Computed values

| Crystal | Case | Functional | Remark | Harmonic frequency [1/cm] | Harmonic frequency of the deuterated isotopologue (D replacing H) [1/cm] |
|---|---|---|---|---|---|
| amorphous SiO2 surface with 4.1 OH groups per nm² | band of the O-H stretch of weakly hydrogen-bonded OH bonded to Si (one mode per cell) at the reacting site after the step O-H* + O-MoOCl3* → (O)2MoOCl2* + HCl (earlier: MoOCl4 binds at O-H and loses Cl as HCl), supercell cross-section 1.5 nm² | r²SCAN+rVV10 | such values missed their lab check in r2SCAN+rVV10; one small patch, and a learned potential made the glass; the product may have lower forms | 3618 | 2633 |